When Ru(chd) adsorbed on Al/Ru-terminated RuAl(110) (chd: 1,3-cyclohexadiene) is calculated with rev-vdW-DF2, the shortest Ru_ads–Ru_surf distance is 2.35 Å, the d(Ru_ads–Al_surf), shortest is 2.63 Å, the longest ruthenium-carbon bond length in the adsorbate is 2.31 Å and the longest C-C bond length in the adsorbate is 1.54 Å.

We ran rev-vdW-DF2 on Ru(Me-amd) adsorbed on Ru(10-15) precovered with 13.3 O per nm² (1.35 nm² cell, Me-amd: N,N'-dimethylacetamidinate) (remark: the layer rearranges into a higher form than its reference, and a lower one may exist; the search may have missed a lower arrangement of the layer) and found that its shortest Ru_ads–Ru_surf distance is 2.68 Å, its longest ruthenium-nitrogen bond length in the adsorbate is 2.15 Å, its longest carbon-nitrogen bond length in the adsorbate is 1.45 Å and its C–C bond distance in the adsorbate is 1.49 Å.